When tricopper silicide(0001) surface (P6<sub>3</sub>/mmc) (10.2 Å thick) is calculated with SevenNet-0 (machine-learned potential), the surface energy is 0.9 J/m2.
When the (110) surface of Mn2FeGe (F-43m) (4.0 Å film) is calculated with HISS (remark: doubtful), the work function is 4.2 eV.
We ran r²SCAN on NiMg<sub>2</sub>O<sub>3</sub> (P-3m1) and found that its lattice constant a is 2.974 Å and its lattice constant c is 7.210 Å.
When HfCo4As2 (P42/mnm) is calculated with PBEsol+DMFT, the largest lasting moment of a d shell in the paramagnet is 0.321 μB, the largest instantaneous moment of a d shell is 1.436 μB and the mass enhancement of the quasiparticles is 1.547.
We ran v2-sregTM on AgW(100) surface (Cmme) (6.3 Å thick) and found that its density of states within about 0.2 eV of the Fermi level is 0.574 states/eV per atom.
We ran r2SCAN+SOC on AlPd<sub>6</sub>Ba<sub>2</sub>Sb(11-20) surface (R-3m) (10.3 Å thick) (remark: doubtful: the cell's symmetry or starting geometry may have kept it from a lower structure) and found that its work function is 3.9 eV.
We ran EAM (force field) on Ag9Cu (Pmmm) and found that its lowest optical phonon at the zone centre (negative if imaginary) is 23.40 cm⁻¹.
When AlNi<sub>2</sub>Nb (P6<sub>3</sub>/mmc) is calculated with PET-OMat-S (machine-learned potential), the lowest optical phonon at the zone centre (negative if imaginary) is 112.2 cm⁻¹.
We ran GGA-PBEsol on AlZnCoRh(110) surface (F-43m) (6.2 Å thick) and found that its surface energy is 2.2 J/m2.
We ran optB88-vdW on the (0001) surface of Y4Ru2Ag (R-3m) (7.7 Å film) and found that its work function is 2.8 eV.
When the neutral point defect H<sub>i</sub> in VZrO<sub>4</sub> (P2/c) (24-atom supercell) is calculated with r2SCAN+D3(BJ)-ATM, the net spin moment of the cell is 5 μB and the largest spin moment on one atom is 1.440 μB.
We ran GGA-PBEsol on the point defect Ag<sub>Pt</sub> in In<sub>3</sub>Pt<sub>2</sub> (P-3m1) (x_Ag = 16.7%) and found that its density of states within about 0.4 eV of the Fermi level is 0.264 states/eV per atom.